Calculated properties

| crystal | space group | system | method | result |
|---|---|---|---|---|
| CaCoTe2O8 | Cmmm | - | r²SCAN+U shifted to the HSE06 gap | refractive index in the long-wavelength limit 2.00; clamped-ion dielectric permittivity ε(∞) 4.01; real refractive index (589 nm) 2.08; static electronic birefringence 0.170; double refraction for 589 nm light 0.202; direct absorption onset at α = 1 μm⁻¹ 2.64 eV |
| Ni6RhGa | C2/m | - | r²SCAN | site-projected magnetic moment of Rh 0.78 Bohr magnetons; site-projected magnetic moment of Ga -0.03 Bohr magnetons |
| BaIr4Bi12 | Im-3 | - | r²SCAN+rVV10 | Ba 5d partial density of states at the Fermi level per eV per Ba atom 0.25; Ir 5d partial density of states at the Fermi level per eV per Ir atom 0.57; Bi 6s partial density of states at the Fermi level per eV per Bi atom 0.077; Bi 6p partial density of states at the Fermi level per eV per Bi atom 0.26 |
| NiIrZnIn | F-43m | 193Ir Mössbauer spectrum | r²SCAN | iridium isomer shift referenced to metallic iridium -0.69 mm/s; quadrupole splitting (QS) at the Ir site 0.00 mm/s |
| TiRh2Au | P4/mmm | - | r²SCAN | optical dielectric constant (real part, 633 nm) 10; Im(ε) at 633 nm 50 |
| In5Se6 | C2/m | - | r²SCAN+rVV10 | theoretical band gap E_g 0.00 eV |
| Ca2PtGe2 | P4/mbm | - | r²SCAN | zz component of the Ca electric-field-gradient tensor in its principal axis system 1.44 ×10²¹ V/m²; η_Q(Ca) 0.90; Ca NQCC (absolute value) 1.42 MHz; highest ν_NQR(Ca) 0.278 MHz; zz component of the Ge electric-field-gradient tensor in its principal axis system -12.4 ×10²¹ V/m²; η_Q(Ge) 0.50 |
| CdMo6Se8 | R-3 | - | r²SCAN | cell volume per atom 21.0 Å3/atom |
| Na2Cd3Si3O10 | C2/c | - | r²SCAN | formation enthalpy -2.33 eV per atom |
| KCmTe4 | P4/nbm | - | r²SCAN+rVV10 | mean K Bader volume 22.2 Å³; mean atomic basin volume of curium from Bader analysis 21.5 Å³; mean Te Bader volume 40.3 Å³ |
| Y2TaIr4Ga3 | P-4m2 | - | r²SCAN | average net Bader charge per Y atom 1.84 e; average net Bader charge per Ta atom 1.38 e; average net Bader charge per Ir atom -1.51 e; average net Bader charge per Ga atom 0.33 e |
| La2Cu4GaAl | P-3m1 | - | r²SCAN | optical dielectric constant (real part, 633 nm) -7.7; Im(ε) at 633 nm 14 |
| Mn2P5O16 | P2/c | - | r²SCAN+U | mean Mn Bader volume 7.0 Å³; mean P Bader volume 2.8 Å³; mean O Bader volume 15.7 Å³ |
| Ca3Sn2 | P4/mbm | - | r²SCAN | net magnetization 0.038 T; spin polarization of the density of states at the Fermi level 60 % |
| MgNi3F8 | R-3m | - | r²SCAN+U+rVV10 | average on-site plus induced spin moment μ_s per Ni 2 Bohr magnetons |
| Sc6GeAs2Te3 | C2/m | - | r²SCAN | unscreened Drude plasma frequency ħω_p 3.43 eV; minimum unscreened ħω_p over polarizations 2.64 eV; first (lowest) plasmon energy 16.79 eV; solar absorptance of an opaque sample 61 %; VLT (10 nm film) 40 %; hyperbolic bandwidth 0.15 eV |